Simulation summary

| Crystal | Space group | Method | Remark | Top optical phonon [cm-1] |
|---|---|---|---|---|
| YbPd5Al2 | I4/mmm | SevenNet-0 (machine-learned potential) | without LO-TO splitting | 324 |